Within DFT (PBEsol), P2Te2SeS (space group P-1) is found to have a volume of 24.8 Å³ per atom.
NaScRuH₆ (space group F4̄3m) was studied in PBEsol+DMFT, where its largest lasting moment of a d shell in the paramagnet equals 0.056 μB and its largest instantaneous moment of a d shell equals 1.294 μB.